DFT results

We ran HISS on TaRh3 (space group #194) and found that its near-Fermi-level density of states (DOS, window half-width ≈ 0.2 eV) is 0.483 states/eV per atom.